Computed values

TiO₂ (space group P4₂/mnm, tetragonal), rutile-type lattice, shear plane (110), shear direction [001], with relaxation of all other stresses; r²SCAN (remark: past the first instability in r2SCAN); stiffness of the softest long-wavelength acoustic wave (at 3.5% shear strain) 46.0 GPa; stiffness of the softest long-wavelength acoustic wave (at 7% shear strain) 45.0 GPa; stiffness of the softest long-wavelength acoustic wave (at 14% shear strain) 40.1 GPa; stiffness of the softest long-wavelength acoustic wave (at 21% shear strain) 29.8 GPa